Compound & Case & Functional & Remark & Reaction energy from separated reactants to separated products [eV] \\
\hline
germanium dangling bond back-bonded to three germanium atoms near the interface of GeO₂ with Ge(001) & 1.5 Å into the Ge from interface 2, total charge 0, reaction: Ge• + HF → Ge-F + H & DFT-r2SCAN & one path at one site in one model; not checked against measurements & 1.29 \\
HfO₂/SiO₂ on a Si(110) substrate & Si dangling bond (backed by three Si, a centre of the Pb family) near the interface, 0.6 Å into the Si from interface 4, the lower (110) face of Si against SiO2, total charge 0, reaction: Si• + H2 → Si-H + H & LC-ωPBE & one path at one site in one model; the same calculation in HSE06 missed its lab check & 0.97 \\